{"formula": "LiHfIrGe", "sg": "F-43m", "xc": "WC", "bulk modulus [GPa]": 165}
{"formula": "Ba4Co", "sg": "Pm-3m", "xc": "HISS", "bulk modulus [GPa]": 14}
{"formula": "TiCr4Mo2", "sg": "R-3m", "xc": "MACE-MPA-0 (machine-learned potential)", "bulk modulus [GPa]": 234}
{"formula": "ZnAlNSe", "sg": "R3m", "xc": "r2SCAN", "bulk modulus [GPa]": 114}